amorphous InGaZnO4, In atom (neighbours O at 2.07, 2.08, 2.08, 2.16 and 2.17 Å; nearest metal Ga at 3.05 Å; 2.6 Å from the defect) at an O vacancy holding one H (charge 0; as H on metal; the missing O was bonded to 3 In and 1 Zn; nearest metals Zn at 1.8 Å, In at 2.2 Å, In at 2.4 Å, In at 2.6 Å and Zn at 3.0 Å); LAK on r2SCAN geometries (remark: a learned potential made the glass; it may ionize in a larger cell; this form is never the stable one in HSE06); s-channel spin population in the atom's projector augmented-wave sphere: 0.005 electrons; p contribution to the atom's net spin in its projector augmented-wave (PAW) sphere: 0.002 electrons; n_d↑ − n_d↓ in the atom's PAW sphere: 0.001 electrons